Ni (Fm$\bar{3}$m), silver as a solute on the (111) face, Ag_Ni substitution in the A-step edge row, unreconstructed (557) vicinal with 12.0 Å wide terraces, 1 Ag per 7.3 Å of step by DFT (PBEsol) -> Ag magnetic moment 0.0 Bohr magnetons